Calculations on MnGeO4 in P2/c with r2SCAN meta-GGA yield a density of 5.81 g/cm^3, a ΔE vs. competing phases of 35 meV atom⁻¹ and a cohesive energy of the solid of 4.96 eV atom⁻¹.
Calculations on La2CrO6 in P-1 with r2SCAN meta-GGA yield a density of 5.45 g/cm^3 and a cohesive energy of the solid of 6.18 eV atom⁻¹.
With r2SCAN+U+rVV10, we obtain for Co2ClF3 in P-1 a density of 4.14 g/cm^3 and a ΔE vs. competing phases of 34 meV atom⁻¹.
With r2SCAN meta-GGA, we obtain for Zr3MoN6 in R3 a density of 6.02 g/cm^3, a ΔE vs. competing phases of 121 meV atom⁻¹ and a cohesive energy of the solid of 6.42 eV atom⁻¹.
Calculations on Hf2V5Ni3 in Cmcm with r2SCAN meta-GGA yield a density of 9.27 g/cm^3, a ΔE vs. competing phases of 104 meV atom⁻¹, a cohesive energy of the solid of 5.17 eV atom⁻¹ and a DOS at the Fermi level of 0.82 per eV per atom.
With r2SCAN+U, we obtain for cubic Co3O4 a density of 6.05 g/cm^3. Experimentally, Co3O4 (Fd-3m) has a density of 6.07 g/cm³ (spinel).
With r2SCAN+U, we obtain for La4Cu3MoO12 in P21/m a density of 5.75 g/cm^3 and a ΔE vs. competing phases of 16 meV atom⁻¹.
Calculations on AgGaSn7 in P-43m with r2SCAN+rVV10 yield a density of 6.11 g/cm^3, a ΔE vs. competing phases of 80 meV atom⁻¹, a cohesive energy of the solid of 3.31 eV atom⁻¹ and a DOS at the Fermi level of 0.13 per eV per atom.
With r2SCAN meta-GGA, we obtain for Co2PdSn2 in I4/mmm a density of 9.07 g/cm^3, a ΔE vs. competing phases of 299 meV atom⁻¹, a cohesive energy of the solid of 3.92 eV atom⁻¹ and a DOS at the Fermi level of 0.58 per eV per atom.
With r2SCAN meta-GGA, we obtain for FeNb5O14 in P1 a density of 4.53 g/cm^3, a ΔE vs. competing phases of 6 meV atom⁻¹ and a cohesive energy of the solid of 6.56 eV atom⁻¹.
With r2SCAN meta-GGA, we obtain for InZrTaN4 in R3m a density of 7.80 g/cm^3, a cohesive energy of the solid of 6.02 eV atom⁻¹ and a DOS at the Fermi level of 0.10 per eV per atom.
Calculations on CrMn2Pd in I4/mmm with r2SCAN meta-GGA yield a density of 7.57 g/cm^3, a ΔE vs. competing phases of 16 meV atom⁻¹, a cohesive energy of the solid of 3.77 eV atom⁻¹ and a DOS at the Fermi level of 0.39 per eV per atom.
With r2SCAN meta-GGA, we obtain for CuMgOF2 in Pnnm a density of 4.14 g/cm^3, a ΔE vs. competing phases of 153 meV atom⁻¹, a cohesive energy of the solid of 4.50 eV atom⁻¹ and a DOS at the Fermi level of 0.19 per eV per atom.
Calculations on Zn2Ru2O5 in Cmc21 with r2SCAN meta-GGA yield a density of 7.04 g/cm^3, a ΔE vs. competing phases of 285 meV atom⁻¹, a cohesive energy of the solid of 4.34 eV atom⁻¹ and a DOS at the Fermi level of 0.29 per eV per atom.
Calculations on Fe2ScSbS5 in P-1 with r2SCAN+rVV10 yield a density of 3.63 g/cm^3, a ΔE vs. competing phases of 63 meV atom⁻¹ and a cohesive energy of the solid of 4.48 eV atom⁻¹.
With r2SCAN meta-GGA, we obtain for Mg3ScN3 in P2/m a density of 2.91 g/cm^3, a ΔE vs. competing phases of 115 meV atom⁻¹ and a cohesive energy of the solid of 4.53 eV atom⁻¹.